Computed values

- Al2 C2 Nb3 W1 [P3m1, No. 156]: PBEsol near-Fermi-level density of states (DOS, window half-width ≈ 0.2 eV) 0.367 states/eV per atom, VRH shear modulus G 125.2 GPa, aggregate Young's modulus Y (VRH) 308.6 GPa, C11 339.9 GPa, C12 89.34 GPa, C13 140.0 GPa